Relaxed structures from a DFT study of these cases:
- bulk tetragonal (P42/nmc) HfO2; clamped to the polar phase's lattice in its (100) plane, pseudocubic indices, fourfold axis in the plane along the polar phase's long axis
- bulk CsCl-type RuAl; stress-free
- a shorted capacitor of tetragonal (P42/nmc) HfO2 (100) between RuAl(110) electrodes; 8 cation planes thick, clamped to the polar phase's lattice, pseudocubic indices, fourfold axis in the plane along the polar phase's long axis, CsCl-type RuAl strained to fit the film, abrupt single-domain model

They can include metastable forms, forms that only their symmetry keeps from distorting, and reference structures, such as a clean host or a free molecule. Many lattices were held, and may come from another functional. Learned potentials proposed many of the starting structures, and made any amorphous part.

A periodic stack of film and electrode (30 Al, 48 Hf, 96 O and 30 Ru atoms), relaxed in r2SCAN+rVV10 with its third lattice vector free:
204
Lattice="5.2214 0 0 0 15.0354 0 -0.5431 4.959 30.8675" pbc="T T T"
Hf 2.594 2.506 0.023
Hf 2.612 7.424 0.053
Hf 4.972 9.886 0.098
Hf 2.71 12.454 0.056
O 1.153 1.22 0.998
O 1.151 11.223 0.998
O 1.284 8.692 1.061
O 3.824 1.168 1.173
O 1.432 3.737 1.179
O 3.993 3.675 1.211
O 3.757 6.157 1.249
O 1.462 13.751 1.193
O 1.08 6.191 1.264
O 4.029 13.673 1.4
O 3.87 8.643 1.481
O 3.79 11.176 1.481
Hf 0.098 2.463 2.345
Hf 2.388 9.942 2.411
Hf 0.144 12.464 2.431
Hf 2.497 15.029 2.399
Hf 2.421 5.007 2.453
Hf 0.066 7.476 2.464
O 1.872 1.758 3.348
O 0.635 4.234 3.421
O 1.881 6.793 3.448
O 0.626 9.275 3.416
O 1.88 11.732 3.419
O 0.69 14.273 3.429
O 4.448 1.68 4.017
O 3.277 4.199 4.089
O 4.439 6.7 4.104
O 3.257 9.271 4.135
O 3.269 14.253 4.107
O 4.502 11.794 4.155
Hf 2.725 2.416 5.069
Hf 5.013 4.92 5.107
Hf 2.729 7.463 5.137
Hf 5.001 9.977 5.117
Hf 2.73 12.461 5.101
Hf 5.018 14.948 5.083
O 1.174 1.182 6.051
O 1.345 3.677 6.059
O 1.176 6.195 6.061
O 1.33 8.715 6.079
O 1.178 11.22 6.102
O 1.349 13.714 6.102
O 3.788 1.188 6.446
O 3.944 3.676 6.452
O 3.795 6.192 6.475
O 3.948 8.713 6.487
O 3.786 11.223 6.501
O 3.954 13.724 6.489
Hf 0.116 2.427 7.428
Hf 2.395 4.934 7.422
Hf 0.125 7.45 7.432
Hf 2.389 9.967 7.45
Hf 2.403 14.97 7.444
Hf 0.123 12.474 7.459
O 1.875 1.756 8.404
O 0.625 4.267 8.384
O 1.892 6.78 8.389
O 0.639 9.279 8.432
O 0.645 14.288 8.449
O 1.867 11.774 8.47
O 4.49 1.736 9.148
O 3.24 4.241 9.125
O 4.491 6.769 9.126
O 3.265 9.305 9.152
O 4.491 11.816 9.194
O 3.234 14.292 9.185
Hf 2.726 2.416 10.121
Hf 4.993 4.931 10.098
Hf 2.742 7.462 10.094
Hf 5.02 9.987 10.131
Hf 2.725 12.476 10.166
Hf 4.999 14.956 10.155
O 1.186 6.193 11.025
O 1.316 3.67 11.051
O 1.356 8.725 11.068
O 1.173 16.205 11.109
O 1.179 11.232 11.17
O 1.331 13.714 11.17
O 3.785 6.19 11.438
O 3.933 3.676 11.463
O 3.964 8.72 11.473
O 3.776 16.214 11.515
O 3.793 11.241 11.558
O 3.939 13.728 11.566
Hf 2.385 4.932 12.4
Hf 0.139 7.45 12.387
Hf 0.097 2.43 12.46
Hf 2.405 9.959 12.465
Hf 0.104 12.47 12.548
Hf 2.388 14.965 12.519
O 0.61 4.267 13.367
O 1.881 6.737 13.373
O 1.86 16.792 13.432
O 0.717 9.214 13.473
O 0.63 14.288 13.527
O 1.815 11.704 13.619
O 4.487 6.749 14.025
O 3.216 4.206 14.1
O 3.38 9.343 14.109
O 4.49 16.752 14.197
O 4.487 11.877 14.3
O 3.19 14.283 14.294
Hf 4.953 4.994 15.043
Hf 2.734 7.571 14.998
Hf 2.712 17.462 15.119
Hf -0.073 10.001 15.194
Hf -0.261 14.926 15.234
Hf 2.661 12.447 15.305
O 1.233 3.667 16.024
O 1.065 6.18 16.126
O 1.47 8.734 16.085
O 1.227 16.23 16.156
O 3.638 6.251 16.252
O 1.176 13.712 16.315
O 4.137 8.69 16.377
O 3.891 3.728 16.465
O 1.22 11.201 16.493
O 3.764 11.165 16.542
O 3.762 16.227 16.554
O 3.834 13.721 16.708
Hf 2.362 5.016 17.321
Hf 0.038 17.544 17.386
Hf -0.05 7.261 17.641
Hf 2.616 9.726 17.554
Hf -0.075 12.407 17.647
Hf 2.342 15.035 17.561
O 3.998 5.598 18.548
O 0.854 9.013 18.521
O 1.055 3.831 18.572
O 1.581 6.396 18.602
O 3.515 8.149 18.666
O 0.755 15.998 18.66
Al 3.081 6.615 19.823
Ru 4.465 4.022 19.935
Al -0.285 9.276 19.943
Ru 0.931 13.957 19.89
Ru 4.105 11.578 19.956
Ru 2.585 16.251 20
Al 1.902 3.696 20.192
Ru 2.356 9.11 20.202
Al 1.514 11.55 20.18
Al 3.536 13.983 20.176
Al -0.187 16.5 20.204
Ru 0.553 6.656 20.509
Ru 2.598 5.232 21.979
Ru 4.273 7.832 21.97
Ru 0.672 10.269 22.145
Al -0.125 12.751 22.133
Ru 0.834 17.687 22.144
Al 3.464 17.738 22.12
Al -0.047 5.028 22.198
Al 3.299 10.354 22.213
Ru 2.472 12.79 22.174
Al 1.669 15.224 22.171
Ru 4.293 15.234 22.189
Al 1.728 7.826 22.289
Al 3.395 6.434 24.14
Ru 4.309 3.943 24.206
Al 1.712 3.982 24.175
Ru 0.784 6.463 24.153
Al -0.099 8.982 24.183
Al 1.644 11.516 24.223
Ru 2.542 16.501 24.223
Ru 2.521 9.025 24.262
Ru 4.259 11.534 24.277
Ru 0.748 13.972 24.252
Al 3.385 14.012 24.301
Al -0.054 16.477 24.291
Al -0.093 5.304 26.242
Al 1.6 7.687 26.235
Ru 4.198 7.742 26.199
Al 1.6 15.153 26.239
Al 3.488 17.789 26.179
Ru 2.482 5.2 26.293
Ru 0.777 10.229 26.265
Al 3.401 10.259 26.346
Ru 2.529 12.723 26.384
Al -0.055 12.786 26.42
Ru 4.231 15.287 26.428
Ru 0.886 17.779 26.453
Al -0.251 8.991 28.124
Ru 2.341 16.612 28.108
Al 3.441 6.48 28.222
Al 1.778 11.271 28.23
Ru 4.259 19.058 28.21
Ru 0.814 6.547 28.434
Ru 2.511 8.766 28.447
Al 3.467 13.867 28.372
Al 1.63 19.244 28.524
Ru 4.277 11.487 28.584
Ru 0.761 14.296 28.579
Al -0.232 16.611 28.561
O 0.581 8.462 29.655
O 0.411 18.239 29.73
O 0.84 11.17 29.779
O 3.725 16.508 29.906
O 2.873 19.166 29.93
O 2.605 14.146 29.989
Hf 4.615 9.959 30.856
Hf 4.667 19.79 30.856
